Computed values

Formula	Space group	Theory	Volume per atom [Å³/atom]
rhombohedral ordered Ga0.2Al0.8As	R3m	PBEsol	22.9